First-principles data

crystal & system & functional & remark & initial-state C 1s binding-energy shift from the perfect crystal (mean over 2 atoms 4.3 Å from the defect's centre) [eV] \\
\hline
4H-silicon carbide & O interstitial paired with a substitutional Ga impurity at the Si site (O$_\text{i}$–Ga$_\text{Si}$), 4H phase, q = +1, Si and C lattice sites with 4 Si–C distances of 1.88–1.89 Å and 4 C–Si distances of 1.88–1.90 Å, respectively & DFT (r2SCAN) & such values missed their lab check & 0.66 \\